Calculated properties

## baddeleyite-type hafnium dioxide, substitutional sulfur on the oxygen site next to substitutional magnesium on the hafnium site, charge +2, at a 3-fold site of O, C1 symmetry, local vibrational mode: the highest of 2, mainly a stretch of O-S
HSE06 at r2SCAN's lattice results
remark: its lab check passed, but had no case like this
harm. freq.: 964 cm-1

## thermal ALD of ZrAl3 on Al-terminated D023-ZrAl3(110) from ZrCpCl3, then AlH3(N(CH3)3), doses: 10 Pa for 2 s then 100 Pa for 10 s, with 5 s purges
a mean-field microkinetic model on rev-vdW-DF2 (worse than guessing on published processes) results
remark: this model missed its lab check; the model has no sink for the precursor's carbon, so any that stays limits growth; the cycles deposit an excess of the co-reactant's metal; the co-reactant alone keeps depositing its own metal
net per-cycle Al growth at 400 °C: 1.1e+07 atoms/nm²
net per-cycle Zr growth at 400 °C: 0.00 atoms/nm²

## dried amorphous SiO₂ surface with strained, exposed Si and a free OH density of 1.4 nm⁻², C atom (bonded to 3 H and N; one of 4 alike) of intact adsorbed Zr(NEtMe)4, 0.69 nm⁻² coverage
r2SCAN ΔSCF on r2SCAN+rVV10 geometries results
remark: its lab check passed, but had no case like this; one small patch, and a learned potential made the glass; the surface is metastable, as it has a lower form; at best metastable, as a reacted form is lower
C 1s BE (vs. E_vac of the adsorbate-free surface, one-point calibration to experiment): 291.08 eV

## clean AlN(10-10), ordered monolayer of the amine C8H19N (R-NH2 → RNH2*, R = octyl), 4.32 molecules per square nanometre, with 2 in the computational cell
BEEF-vdW on rev-vdW-DF2 geometries results
remark: this kind of calculation missed its lab check; such changes were mostly too negative; protons moved, so the layer isn't quite the equation's product
change in work function after coating, taken as the vacuum-level step with band bending neglected: -0.14 eV

## the reaction AlH(CH3)2* → AlH(CH3)* + CH3* on Al/Sc-terminated Al3Sc(111) precovered with 2.5 (MeCp) per nm², 2.03 nm² cell
rev-vdW-DF2 results
remark: this method missed its lab check on clean surfaces' barriers; the surface itself rearranges; may include a further rebuilding of the surface
reverse activation energy relative to the separately adsorbed products: 0.68 eV
apparent activation energy relative to the gas-phase reactant: -0.67 eV

## pristine Ru(0001), C atom (in C7H9Ru; bonded to 3 H and C) of the adsorbed product of the step Ru(EtCp)2 → Ru(EtCp)* + EtCp*, 0.99 nm⁻² coverage
r2SCAN ΔSCF on r2SCAN+rVV10 geometries results
remark: its lab check passed, but had no case like this; the product may have lower forms
C 1s binding energy (referenced to the Fermi level, calibrated to one measured line): 284.82 eV

## splitting of surface-bound MoF₅ into adsorbed MoF₄ and one fluorine adatom on the silicon-terminated (112) face of tetragonal MoSi₂ precovered with 6.5 chlorine atoms per square nanometer, 1.24 nm² of surface per periodic cell
optB88-vdW//rev-vdW-DF2 results
remark: the same calculation in rev-vdW-DF2 missed its lab check on clean surfaces' barriers; the surface itself rearranges; the layer rearranges into a higher form than its reference, and a lower one may exist; may include a further rebuilding of the surface; it binds differently on the clean surface
ETS(covered) − ETS(clean), both relative to the gas phase: 1.87 eV

## clean InP(110) slab, band of the rock of CH3 bonded to N (the higher in wavenumber of 2 such; one mode per cell) at the reacting site after the step SiMe3(NMe2) → SiMe3* + NMe2*, cell covering 1.5 square nanometres
r2SCAN+rVV10 results
remark: the product may have lower forms
harm. freq.: 1247 cm-1